DFT results

crystal	symmetry	case	method	remark	result
Ga₅N₃As₂	R3m, rhombohedral	P = 7.5 GPa	HSE06 hybrid DFT	-	calculated VBM–CBM gap 0.00 eV
TiAgAl2	P4mm	-	r2SCAN meta-GGA	-	C13 101.8 GPa; C33 111.8 GPa; C44 82.70 GPa; Hill-averaged Poisson ratio 0.342; v_L (polycrystal) 5.477 km s⁻¹; polycrystalline transverse sound velocity 2.682 km s⁻¹
Sc₂ZrSe₄	Cmmm, orthorhombic	-	DFT (PBEsol)	-	bulk modulus K 70 GPa
RbPtO₆Cl	P312, trigonal	-	DFT (PBEsol)	-	calculated VBM–CBM gap 1.59 eV
RbKSb₂S₄	C2, monoclinic	(001)-plane biaxial strain: -0.8%	DFT (PBEsol)	-	mean atomic volume 30.0 Å³ per atom
LaNi₂	Fd3̄m, cubic	at the lattice parameters of LaRh₂	PBEsol+SOC	-	density of states within about 0.2 eV of the Fermi energy 0.612 states/eV per atom; highest spin moment of any atom 0.000 μ_B
Na4AuHCl2	P2/m	-	DFT (PBEsol)	-	Debye temperature from elastic constants 217.6 K
Ca₂SnF₈	C2/m, monoclinic	-	RS-DDH	-	calculated VBM–CBM gap 10.13 eV
Sn₃Pb₃Si₂	P3m1, trigonal	(0001)-plane biaxial strain: +1%	DFT-LDA	-	lowest zone-centre optic mode frequency (negative when imaginary) 22.78 cm^-1
Na5CuO4	C2/m	-	PBEsol+U+D3(BJ)	doubtful	directionally averaged hole effective mass (harmonic mean) 7.157 m0
AuPd2Sn2Sb	R-3m	on the lattice of AuIn2Sn2Sb	HSE06 hybrid DFT	doubtful	density of states within about 0.2 eV of the Fermi energy 0.424 states/eV per atom
La2CP3	Imm2	on the lattice of La2B3C	MS0	-	density of states within about 0.2 eV of the Fermi energy 0.431 states/eV per atom
Y₂ScPt₆Pd₃	C2/m, monoclinic	+1.5% (010) biaxial strain, out-of-plane dimension fixed	HSE06 hybrid DFT	-	calculated VBM–CBM gap 0.00 eV
tetragonal BaMoO₄	-	(001)-plane biaxial strain: +1.5%	PET-OMat-S (machine-learned potential)	-	energy difference ΔE with respect to the unstrained lattice 2.155 meV per atom; average in-plane normal stress (+ tensile, − compressive) 1.288 GPa
Y₂C₃N₆	C2/m, monoclinic	(001)-plane biaxial strain: +2.4%	AM05	-	calculated lowest direct band-gap energy E_dir 2.661 eV
NiPdAu₂In₈	I4/mmm, tetragonal	at the lattice parameters of NiPdAu₂Sn₈	DFT-LDA	-	density of states within about 0.4 eV of the Fermi energy 0.416 states/eV per atom
chalcopyrite ZnSiP₂	-	-	DFT-LDA	-	mean atomic volume 18.4 Å³ per atom
CaY2Ag2Au	I4mm	-	MS-B86bl	-	enthalpy of formation -0.55 eV atom⁻¹
Au₄Ag₂ZnCd	I4/mmm, tetragonal	under uniaxial strain of +1% in the [110] direction	r2SCAN meta-GGA	-	mean atomic volume 17.3 Å³ per atom
BaSr₂Mg	P4/mmm, tetragonal	-	DFT (PBEsol)	-	intrinsic resistivity at 300 K 59.1 uOhm cm
BaCa₃MgTe₅	Cm, monoclinic	-	r2SCAN meta-GGA	doubtful	m_e* 0.39 m0
Cd2HgSeTe2	Imm2	-	r2SCAN-L	-	m_e* 0.04 m0
Zr₂Pt₂AlSb	I4̄2d, tetragonal	-	DSH	-	calculated VBM–CBM gap 1.28 eV
TaH	Cccm, orthorhombic	-	r2SCAN meta-GGA	-	bulk modulus K 216 GPa